Simulation summary

compound  system  method  remark  result
Au adatom on Pt(111)  -  RPBE  the same calculation in r2SCAN+rVV10 missed its lab check on barriers  hopping diffusion barrier in the easiest direction 0.171 eV
c-Si  Pt_i defect, charge +1, spin 1/2, about C2h symmetry, nucleus: Si with 4 Si at 2.32 to 2.36 Å, 2.32 Å from the atom with the most spin, mean of 2 alike  r²SCAN on HSE06 geometries  probably depends on the cell's size  net spin on the atom (in its Voronoi cell) 0.006 electrons
Ti_Rh in the outermost atomic layer of Rh(111)  -  rev-vdW-DF2  this method missed its lab check on pure metals  substitution energy (Ti taken from solid Ti, Rh returned to solid Rh) -2.26 eV; segregation energy (from the like site 4.3 Å deep, negative if this site is favored) 0.13 eV
β-Mn-type Re2Mo3C  structure optimized with r2SCAN  LAK + Boltzmann transport with a constant relaxation time  the same calculation in r2SCAN missed its lab check on Hall coefficients for a constant mean free path  ordinary weak-field Hall coefficient at 295 K (negative if electron-like) -0.624 ×10⁻¹⁰ m³/C
antipolar orthorhombic (Pbca) Hf0.5Zr0.5O2 with Ca on 6.25% of the cation sites and W on 6.25% of the cation sites  stress-free, one quasi-random Hf14Zr14Ca2W2O64 cell  r²SCAN  not checked against measurements  energy relative to the polar Pca21 phase -10.9 meV per formula unit
clean Si(001)-2×1, with its top layer of Ge  reaction Bi (adatom) + Ge (top layer) → Bi (top layer) + Ge (adatom) (incorporation of an adatom), lateral cell size 2.36 nm²  rev-vdW-DF2//r²SCAN+rVV10  not checked against measurements  incorporation energy (negative if favourable) -0.29 eV
P42/nmc-phase ZrO2 whose cation sites are 3.12% Ba and whose O sites are 1.56% vacant, the vacancies compensating the dopant  epitaxially strained to the (001) plane of the polar phase at -3% biaxial strain, in its own lowest-energy orientation, single Zr31BaO63 SQS  HSE06 on r²SCAN+rVV10 geometries  the same calculation in r2SCAN+rVV10 missed its lab check  energy relative to the polar Pca21 film 5.1 meV per formula unit
Co (single atom) / free-standing 1L h-BN with one V_B  activated state for permeation through the membrane  r²SCAN+rVV10  -  distance from the sheet's mid-plane 0.00 Å; Bader charge of Co 1.17 e; Hirshfeld moment of Co 1.64 μB; net spin moment 2 μB; shortest Co-N distance 1.75 Å; deformation energy of the sheet 0.65 eV